First-principles data

SrTe3 [P-421m] / r2SCAN+rVV10 / net moment 0.00 μB per atom
rhombohedral Zr3N2(11-26) surface [R-3c] / r²SCAN / work function 2.93 eV